Simulation summary

At the HSE06+D3(BJ) level, a (0001) slab of corundum-type In2S3 (11.7 Å thick film) shows an ionization potential (IP) of 7.41 eV.
At the DFT-r2SCAN level, a (010) slab of GaAl2As3 (No. 44) (6.1 Å thick film) shows an ionization potential (IP) of 5.43 eV.
According to HSE06@PBE, a (001) slab of altaite (PbTe) (9.7 Å thick film) has an ionization potential (IP) of 4.80 eV. In the lab, PbTe (Fm-3m) shows an ionisation energy of 5 eV (photoemission threshold).
According to DFT-r2SCAN, a (10-10) slab of In6PN5 (No. 157) (16.4 Å thick film) has an ionization potential (IP) of 5.07 eV.
At the optB86b-vdW level, a 2D form of ZnGeBr6 (No. 146) (1L) shows an ionization potential (IP) of 7.02 eV.
At the DFT-PBEsol level, a (001) slab of rock-salt LiCl (No. 225) (10.2 Å thick film) shows an ionization potential (IP) of 7.06 eV.
According to optB88-vdW, a 2D form of BN (No. 42) (1L) has an ionization potential (IP) of 6.04 eV.
At the DFT (LDA) level, a (11-20) slab of AlInPSb (No. 160) (8.4 Å thick film) shows an ionization potential (IP) of 5.15 eV.
At the DFT-PBEsol level, the (001) surface of InCl (Cmcm) (6.8 Å film) shows an ionization potential (IP) of 5.23 eV.
At the DFT-HSE06 level, a (11-20) slab of Li4SSe (No. 166) (10.4 Å thick film) shows an ionization potential (IP) of 5.93 eV.
According to PBE+D3(BJ)+U, a (110) slab of zinc-blende ZnO (4.9 Å thick film) has an ionization potential (IP) of 6.19 eV. In the lab, ZnO (P63mc) shows an ionisation energy of 7.92 eV.
According to DFT-HSE06, a (11-20) slab of TiSiC2 (No. 156) (8.0 Å thick film) has an ionization potential (IP) of 4.83 eV.
According to PBE0@PBE, a (001) slab of scheelite-type ZrGeO4 (5.3 Å thick film) has an ionization potential (IP) of 9.08 eV.
At the PBE0@PBE level, a (100) slab of GaPO4 (No. 82) (7.4 Å thick film) shows an ionization potential (IP) of 10.33 eV.
At the DFT-PBE level, a (110) slab of zinc-blende SiGe (H-terminated 9.9 Å slab) shows an ionization potential (IP) of 4.55 eV.
According to DFT-PBE, a 2D form of Bi3SbTe4Se2 has an ionization potential (IP) of 5.37 eV.
According to DFT-r2SCAN, a 2D form of Bi2PV3C6 (remark: doubtful) has an ionization potential (IP) of 6.09 eV.
At the DFT-PBEsol level, a (110) slab of HgTe (No. 216) (13.8 Å thick film) shows an ionization potential (IP) of 4.84 eV. In experiments on HgTe (F-43m), the ionisation energy is 5.5 eV (photoelectric threshold).
At the vdW-DF-C09 level, a (110) slab of AuRb (No. 221) (8.9 Å thick film) shows an ionization potential (IP) of 3.23 eV.
At the HSE06@PBE level, the (10-10) surface of Li2HCl (R-3m) (5.8 Å film) shows an ionization potential (IP) of 6.32 eV.
According to DFT-PBEsol, the (110) surface of MgCdTe2 (I-42d) (6.9 Å film) has an ionization potential (IP) of 5.51 eV.
According to rev-vdW-DF2, a 2D form of gray As (1L) has an ionization potential (IP) of 5.47 eV.
According to DFT-PBEsol, a selenium atom occupying a sulfur lattice site in a sheet of GaS (1 in every 18 substituted) has an ionization potential (IP) of 6.27 eV.
According to PBE+D3, the (010) surface of GeSiO4 (Pc) (5.1 Å film) has an ionization potential (IP) of 8.31 eV.
According to DFT (LDA), a (11-20) slab of Be2CaAs2 (No. 164) (5.7 Å thick film) has an ionization potential (IP) of 4.38 eV.
According to PBE+D3(BJ), a sheet of In6TeSSe4 (Cm) (1 layer) (remark: doubtful) has an ionization potential (IP) of 5.30 eV.
According to DFT (LDA), a (11-20) slab of AlYO3 (No. 167) (10.5 Å thick film) has an ionization potential (IP) of 6.82 eV.
According to DFT-PBE, a sheet of AlN (P-6m2) (4 layers) (remark: doubtful) has an ionization potential (IP) of 5.54 eV. Measurements on AlN (P63mc) find an ionisation energy of 9.5 eV (air-exposed epitaxial film, unchanged after sputter and anneal, synchrotron ARUPS).
At the HSE03 level, a neutral selenium vacancy (site 2 of 3) in a sheet of Bi2Sb2Se3Te3 (supercell of 20 atoms) (remark: doubtful) shows an ionization potential (IP) of 5.14 eV.
According to PBE+D3(BJ), a (11-20) film of AlBN2 (about 9 Å thick ({110} on the underlying cubic axes), with As for the outermost N) has an ionization potential (IP) of 5.01 eV.
According to DFT-PBE, a (110) thin film of HgNa2O2 (thickness t ≈ 7 Å) has an ionization potential (IP) of 4.79 eV.
At the HSE06@PBE level, a 2D form of Sn2HfSSe5 (No. 8) (1L) (remark: doubtful) shows an ionization potential (IP) of 6.36 eV.